First-principles data

Within PBE, calcite-type VBO3 in R-3c (+0.5% biaxial strain in the (0001) plane) is found to have a strain normal to the (0001) plane of -0.510 %.